Cl₄Cu₂KLi [I222, No. 23] / MACE-MPA-0+D3(BJ) (machine-learned potential) (remark: without LO-TO splitting) / maximum zone-center phonon frequency (no LO-TO splitting): 368 cm^-1
B₂MoNi [Pnma, No. 62] / PBEsol (remark: without LO-TO splitting) / maximum zone-center phonon frequency (no LO-TO splitting): 895 cm^-1
Zr3N [R-3c] / MACE-MPA-0 (machine-learned potential) (remark: without LO-TO splitting) / maximum zone-center phonon frequency (no LO-TO splitting): 471 cm^-1
LaNiRhSbSn [P4/nmm, No. 129] / SevenNet-l3i5 (machine-learned potential) (remark: without LO-TO splitting) / maximum zone-center phonon frequency (no LO-TO splitting): 210 cm^-1